Simulation summary

NaInBr2 (I41/amd) by HSE06+D3 -> net magnetization 0.00 μB/atom